DFT results

r2SCAN gives SrMoSiO6 (Pc) a net moment of 0.00 μB per atom. r2SCAN predicts that BaTi2PdAs4 (Pmmn) has a net moment of 0.00 μB per atom.